Simulation summary

* La4FeCo3Si4 (P-42m): r²SCAN shear modulus 35 GPa, Young's modulus 85 GPa
* Zr4V4Ge3Si (Pm): r²SCAN shear modulus 93 GPa, Young's modulus 228 GPa
* LaAlSi (I41md): r2SCAN+rVV10 shear modulus 61 GPa, Young's modulus 148 GPa
* Hg3ZnTe4 (I-42m): r2SCAN+rVV10 shear modulus 16 GPa, Young's modulus 42 GPa
* Nb2CSe2 (P6_3mc): r2SCAN+rVV10 shear modulus 45 GPa, Young's modulus 111 GPa
* Sr3Sn4As5 (P-3m1): r2SCAN+rVV10 shear modulus 31 GPa, Young's modulus 77 GPa
* CaGe2O5 (P-1): r²SCAN shear modulus 65 GPa, Young's modulus 169 GPa
* Ca2ZnN2 (I4/mmm): r2SCAN+rVV10 shear modulus 50 GPa, Young's modulus 126 GPa
* Zr3TaN4 (Pm-3m): r²SCAN shear modulus 157 GPa, Young's modulus 397 GPa
* Sr4PdO5 (I4/m): r2SCAN+rVV10 shear modulus 54 GPa, Young's modulus 139 GPa
* Zn2InNbN4 (Pmn2_1): r2SCAN+rVV10 shear modulus 58 GPa, Young's modulus 155 GPa
* HfTiO4 (C2/c): r²SCAN shear modulus 97 GPa, Young's modulus 256 GPa
* TmTaC2 (Pnma): r²SCAN shear modulus 112 GPa, Young's modulus 281 GPa
* Cu10Al11SiO23(OH) (Pm): r2SCAN+U+rVV10 shear modulus 62 GPa, Young's modulus 161 GPa
* ZrZnAl22As24 (P3m1): r²SCAN shear modulus 40 GPa, Young's modulus 102 GPa
* NaGdRu3Si3 (P4/nmm): r²SCAN shear modulus 53 GPa, Young's modulus 134 GPa
* Cs2Zn2ZrSe4S (C2/m): r²SCAN shear modulus 17 GPa, Young's modulus 42 GPa
* Ga33O47 (Pm): r²SCAN shear modulus 71 GPa, Young's modulus 185 GPa
* Li2Fe3Ni18B6 (R-3m): r²SCAN shear modulus 94 GPa, Young's modulus 246 GPa
* ScIn2Te4 (Cmmm): r²SCAN shear modulus 22 GPa, Young's modulus 55 GPa
* ZnInSbO5 (Cmc2_1): r²SCAN shear modulus 54 GPa, Young's modulus 145 GPa
* Zr5Ge3O16 (I-4): r²SCAN shear modulus 79 GPa, Young's modulus 211 GPa
* Ni2GeSi3 (R3m): r²SCAN shear modulus 53 GPa, Young's modulus 143 GPa
* Ag4HgCdGe2S8 (P-4): r²SCAN shear modulus 15 GPa, Young's modulus 41 GPa